Calculated properties

Formula  Space group  System  Functional  Remark  Result
ordered Cd0.5Zn0.5Se  P-4m2  -  rev-vdW-DF2  -  enthalpy of formation -0.62 eV per atom
ordered In0.25Ga0.25Al0.5As0.25P0.5Sb0.25  Pm  applied [001]–[010] shear of +1.5%  PBEsol  -  ⟨dNN⟩ 2.441 Å; distance from gallium to the closest atom in its first coordination shell 2.374 Å; distance from gallium to the furthest atom in its first coordination sphere 2.582 Å
GeSSe  P3m1  -  r²SCAN+rVV10  -  enthalpy of formation -0.24 eV per atom
PbZrCa2O6  P4/mmm  -  PET-OMat-S (machine-learned potential)  without LO-TO splitting  highest-frequency Γ mode without LO–TO splitting 776 1/cm
chromium tantalate  I41md  under biaxial strain of +3% in the (001) plane  PBEsol  -  ε⊥ (normal to the (001) plane) -2.038 %
Nb5C6  P63/mcm  -  PBEsol  -  DOS near EF (about ±0.4 eV) 0.343 states/eV per atom
WMoS2Te2  P-6m2  -  LDA  -  lowest q = 0 optical phonon frequency ν_opt (minus sign if imaginary) 34.70 1/cm
ordered Sn0.2Si0.8C  I-4m2  -  PBE  -  mean atomic volume 11.5 Å³ per atom